DFT results

Within TASK, a sheet of SnZnSSe (space group P3m1) (3 layers) (remark: doubtful) is found to have a conduction band minimum below the vacuum level of 3.32 eV.
Te_{Co}⁰ in orthorhombic Co1 Ge1 Te1 (space group Pbca, #61) (24-atom cell, from the pure elements) was studied in r2SCAN, where its ΔE_f equals 3.25 eV.
Within PBEsol, the (100) tetragonal Bi3 La1 surface (space group I4/mmm, #139) (7.1 Å film) is found to have a work function φ of 3.87 eV.
V_{S}⁰ (next to 2 Al and 1 Ga) in a sheet of Al1 Ga1 S3 (20-atom cell) was studied in r2SCAN (remark: doubtful), where its valence band maximum below the vacuum level equals 6.18 eV.
monoclinic Hf1 S4 Sn1 (space group C2/c, #15) was studied in r2SCAN+D3(BJ), where its hole eff. mass (directional harmonic avg.) equals 0.803 mₑ.
Within PET-OMat-S (machine-learned potential), Vac_{Si}⁰ (next to 8 Mo, 1 Ta and 1 V) in monoclinic Mo8 Si6 Ta1 V1 (space group C2, #5) (32-atom cell, from the pure elements) is found to have a ΔE_f of 3.34 eV.
S substituting for Te (3-fold site) in In3Te4 (space group R-3m) (1 in 16) was studied in OFR2, where its electronic DOS in a window of about ±0.4 eV centered on the Fermi energy equals 0.241 states/eV per atom.
Within r2SCAN, a neutral H interstitial in TlGeSbBr6 (space group P312) (27-atom cell) is found to have a net spin magnetisation per cell of 1 μB and a highest spin magnetic moment among all atomic sites of 0.874 μB.
Within r2SCAN, Ga2AlP2Sb (space group Fmmm) is found to have an electronic DOS in a window of about ±0.4 eV centered on the Fermi energy of 0.446 states/eV per atom.
A sheet of monoclinic Cu1 Ge1 O3 (space group C2/m, #12) (1 layer) was studied in LDA (remark: not the ground state), where its net spin moment equals 0.20 μB/atom.
Sn_{Ga} (site 1 of 2) in rhombohedral Ga1 O6 Sc3 (space group R3̄, #148) (1 in 4) was studied in r2SCAN, where its lattice parameter along the a axis equals 8.797 Å, its unit-cell edge length c equals 10.41 Å, its avg. dopant–NN distance (6 neighbors) equals 2.037 Å and its volume change per atom equals 2.326 %.
Within optPBE-vdW, orthorhombic Ag1 In1 Sr1 Zn2 (space group Imm2, #44) is found to have an electronic DOS in a window of about ±0.2 eV centered on the Fermi energy of 0.531 states/eV per atom.
Sc_{In} (site 2 of 2) in tetragonal ordered In₀.₆Ga₀.₄N (space group I4̄m2, #119) (1 in 15) was studied in HSE06 (remark: doubtful: it includes the strain energy of another functional's geometry), where its ΔE_sub equals -3.67 eV.
Within HISS, the (110) surface of BaVSn2F8 (space group P-1) (10.4 Å film) (remark: doubtful: the run may have ended in a false, metastable or unconverged electronic or spin state) is found to have a calculated bandgap of 0.00 eV.
tetragonal Ga4 Ir2 Rh1 (space group I4/mmm, #139) was studied in PBEsol, where its electronic DOS in a window of about ±0.4 eV centered on the Fermi energy equals 0.434 states/eV per atom.
F_{O} in rutile-type ZrO₂ (12.5% F) was studied in r2SCAN, where its net spin magnetisation per cell equals 1 μB and its highest spin magnetic moment among all atomic sites equals 0.355 μB.